erbium phosphide in Fm-3m, dilute F substituting for P (F_P) by DFT (r2SCAN) -> solution energy at the solubility limit 0.04 eV
tetragonal pentatungsten trisilicide, dilute S solute by DFT (r2SCAN) (remark: it replaces W) -> solution energy at the solubility limit 2.87 eV, volume change of the host lattice -0.2 Å³ per solute atom